{"formula": "PtSSe", "case": "phosphorus dopant on a selenium site (PSe) (site 3 of 4) in a sheet, 1 of 12 replaced", "xc": "DFT-r2SCAN", "WF [eV]": 5.7}
{"formula": "Hf6In2S(111)", "sg": "Fm-3m", "case": "film thickness 15.8 Å", "xc": "r2SCAN+D3(BJ)", "WF [eV]": 4.0}
{"formula": "MoIr2(001)", "sg": "I4_1/amd", "case": "film thickness 5.8 Å", "xc": "DFT-HSE06", "WF [eV]": 5.0}
{"formula": "Pd(0001)", "sg": "R-3m", "case": "film thickness 6.8 Å", "xc": "DFT-PBEsol", "WF [eV]": 5.4, "experiment": "Pd (Fm-3m): work function 4.99 eV (value at 0 K, vacuum thermionic emission)"}